Calculated properties

According to r2SCAN+rVV10, Y₆CSe₂ in P2₁/c has a cell volume per atom of 24.8 Å³/atom.

According to DFT-r2SCAN, SrNi₄P₆ in C2/c has a cell volume per atom of 14.8 Å³/atom.